{"formula": "Tl2ClBr", "sg": "P4mm, tetragonal", "xc": "AM05", "remark": "doubtful", "mean electron mass [m_e]": 0.23}
{"formula": "barium zirconium hafnium oxide (Ba2ZrHfO6)", "sg": "P4/mmm, tetragonal", "xc": "RPBE", "mean electron mass [m_e]": 0.51}
{"formula": "pyrochlore Pb2Ta2O7", "case": "under an applied pressure of 12 GPa", "xc": "r²SCAN", "mean electron mass [m_e]": 0.90}
{"formula": "Pb3Zn3TeS2Se3", "sg": "P31m, trigonal", "xc": "LDA", "mean electron mass [m_e]": 0.60}
{"formula": "cadmium magnesium telluride (CdMgTe2)", "sg": "P3m1, trigonal", "xc": "PBEsol", "mean electron mass [m_e]": 0.11}
{"formula": "Sc3InN4", "sg": "C2/m", "case": "-1.5% biaxial strain in the (001) plane, other dimensions held", "xc": "PBE", "mean electron mass [m_e]": 0.46}
{"formula": "InPS4", "sg": "I-4, tetragonal", "case": "under an applied pressure of 4 GPa", "xc": "PBE", "mean electron mass [m_e]": 0.35}
{"formula": "cubic LaAlO3", "sg": "Pm-3m, cubic", "xc": "PBE+D3", "mean electron mass [m_e]": 0.55}
{"formula": "BaCaTi2O6", "sg": "P4mm", "xc": "PBEsol+U", "remark": "doubtful", "mean electron mass [m_e]": 0.77}
{"formula": "indium gallium phosphide (InGa2P3)", "sg": "Cm, monoclinic", "case": "uniaxially strained by +1.5% along [100]", "xc": "PBE", "mean electron mass [m_e]": 0.12}
{"formula": "Ge5SiN8", "sg": "I-4, tetragonal", "case": "biaxially strained by +1.2% in the (001) plane", "xc": "PBEsol", "mean electron mass [m_e]": 0.25}
{"formula": "GeBi2SeTe3", "sg": "R3m, rhombohedral", "xc": "vdW-DF", "remark": "doubtful: the gap is so narrow that the bands may be inverted", "mean electron mass [m_e]": 0.60}
{"formula": "GeSi7C8", "sg": "P3m1, trigonal", "xc": "PBE", "mean electron mass [m_e]": 0.36}
{"formula": "cesium lutetium silver iodide (Cs2LuAgI6)", "sg": "Fm-3m, cubic", "xc": "PBEsol", "mean electron mass [m_e]": 0.21}
{"formula": "indium selenide (InSe)", "case": "sheet, strained -0.75% along both in-plane axes", "xc": "MS2", "mean electron mass [m_e]": 0.21}
{"formula": "MgCdZn2O4", "sg": "Amm2", "case": "+1.6% uniaxial strain along [010]", "xc": "vdW-DF-cx", "mean electron mass [m_e]": 0.18}
{"formula": "Al3P2As", "sg": "Imm2, orthorhombic", "xc": "r²SCAN", "remark": "doubtful", "mean electron mass [m_e]": 0.32}
{"formula": "Li2TaNbO6", "sg": "R-3", "xc": "revPBE", "mean electron mass [m_e]": 0.63}
{"formula": "GaAlSe3", "sg": "Pmn21", "xc": "PBE+D3(BJ)", "mean electron mass [m_e]": 0.18}
{"formula": "scandium tantalum oxide (ScTaO4)", "sg": "I-4m2, tetragonal", "xc": "GLLB-SC", "mean electron mass [m_e]": 0.65}
{"formula": "barium lead zirconium oxide (BaPbZr2O6)", "sg": "Pmm2, orthorhombic", "xc": "r²SCAN", "mean electron mass [m_e]": 0.71}
{"formula": "Ga2Al2GeO8", "sg": "C2/m, monoclinic", "case": "uniaxially strained by -1.2% along [001]", "xc": "PBE", "mean electron mass [m_e]": 0.32}
{"formula": "24R-SiC", "case": "biaxially strained by +3% in the (0001) plane", "xc": "mBJ", "mean electron mass [m_e]": 0.45, "measured": "unstrained SiC (α, wurtzite, P63mc): electron mass 0.6 m_e"}
{"formula": "AlIn2GaAs4", "sg": "P-42m", "case": "+0.8% uniaxial strain along [001]", "xc": "PBEsol", "remark": "doubtful: the gap is so narrow that the bands may be inverted", "mean electron mass [m_e]": 0.02}